DFT results

BaCrS3 (P63/mmc, no. 194) by r2SCAN → heat of formation -1.44 eV atom⁻¹
ClCsF (I4/mmm, no. 139) by DD-r2SCANH with spin-orbit coupling → smallest vertical gap relative to the band gap E_g, both from DD-r2SCANH 0.00 eV
Ga2IrY (Cmcm, no. 63) by r2SCAN → magnetic moment per atom 0.00 μB per atom
rhombohedral BiI3 (R-3) by HSE06 → calculated E_g 3.11 eV [observed: band gap 1.67 eV]
BaGeSe3 (Cmc21, no. 36) by r2SCAN+rVV10 → min. optical phonon freq. -34 cm⁻¹, maximum zone-center phonon frequency with LO-TO splitting 326 cm⁻¹
AsHLiNi (P-6m2, no. 187) by r2SCAN → heat of formation -0.31 eV atom⁻¹
HfTc2W (Fm-3m, no. 225) by r2SCAN → volume 16.0 Å³ per atom
Ca7O24Ti8Zn (R3, no. 146) by r2SCAN → magnetic moment per atom 0.00 μB per atom
PtCd (P4/mmm) by r2SCAN → photon-energy span of the hyperbolic band 0.00 eV, CIE 1976 a,b chroma 6, CIE L* 80, colour coordinate a* 1, b* component in CIE L*a*b* color space 6, lowest of the three principal plasma energies 6.73 eV
Rb2MnCl6 (Fm-3m) by r2SCAN+U+rVV10, averaged at 300 K → mean hole effective mass m_h* 1.98 m_e
Pd3PtSr2 (R-3m, no. 166) by r2SCAN → volume 20.1 Å³ per atom
beryllium imide (P4/nmm, no. 129) by r2SCAN → heat of formation -0.88 eV atom⁻¹
yttrium metaborate (C2/c, no. 15) by r2SCAN+rVV10 → volume 9.5 Å³ per atom
NaBe2F5 (C2) by r2SCAN+rVV10 → volume 11.8 Å³ per atom
HgLi2Pb (P4/mmm, no. 123) by isotropic Eliashberg theory in PBEsol → superconducting T_c within the isotropic approximation to Eliashberg theory 1.8 K
Ga13H3Sb10Te3 (Cm, no. 8) by r2SCAN+D4 → heat of formation -0.19 eV atom⁻¹